DFT results

r2SCAN+D3(BJ) predicts that a sheet of BSe in R3m (1 layer) has a formation energy of -0.16 eV/atom.
HSE06 predicts that tetragonal Sc$_5$Ru$_4$In in P4/mmm, No. 123 (remark: doubtful: it includes the strain energy of another functional's geometry) has a formation energy of -0.74 eV/atom.
vdW-DF3-opt1 gives RhSn2 in Fm-3m (remark: doubtful: it includes the strain energy of another functional's geometry) a formation energy of -0.40 eV/atom.
HSE06 gives Rb2LiAlH6 in Fm-3m a formation energy of -0.27 eV/atom.
Measurements on WSi2 (tetragonal, I4/mmm) find a formation enthalpy of -22.4 kcal/mol. optB88-vdW gives hexagonal tungsten silicide a formation energy of -0.12 eV/atom.
r2SCAN gives monoclinic VCo$_3$Ni$_2$ in C2/m, No. 12 (remark: doubtful) a formation energy of -0.05 eV/atom.
r2SCAN predicts that rhombohedral AgCu in R$\bar{3}$m, No. 166 has a formation energy of 0.10 eV/atom.
PET-OMat-S (machine-learned potential) predicts that orthorhombic PbCdSnTe$_3$ in Imm2, No. 44 has a formation energy of -0.33 eV/atom.
GAM predicts that monoclinic Rb$_2$CdZn$_2$O$_4$ in C2/m, No. 12 (remark: doubtful: it includes the strain energy of another functional's geometry) has a formation energy of -1.07 eV/atom.
r2SCAN gives orthorhombic Fe$_3$CoB$_2$ in Fmm2, No. 42 a formation energy of -0.24 eV/atom.
PBEsol gives triclinic Al$_3$Ga$_2$NP$_4$ in P1, No. 1 a formation energy of -0.58 eV/atom.
r2SCAN predicts that tetragonal MgAg$_2$SnTe$_4$ in I$\bar{4}$2m, No. 121 has a formation energy of -0.38 eV/atom.
PET-MAD-S 1.6 (machine-learned potential) predicts that rhombohedral La$_3$AlS$_6$ in R3, No. 146 has a formation energy of -2.11 eV/atom.
PBEsol predicts that monoclinic La$_3$Y$_3$P$_2$As$_4$ in C2, No. 5 has a formation energy of -1.56 eV/atom.
LDA gives a 2D sheet of monoclinic ordered WSe$_{1.5}$Te$_{0.5}$ in P2/m, No. 10 (thickness 1 layer) (remark: doubtful: it includes the strain energy of another functional's geometry) a formation energy of -0.42 eV/atom.
Measurements on SiO2 (P42/mnm) find a formation enthalpy of -874.4 kJ/mol (stishovite, 298 K). r2SCAN predicts that stishovite (SiO2) in P42/mnm has a formation energy of -2.88 eV/atom.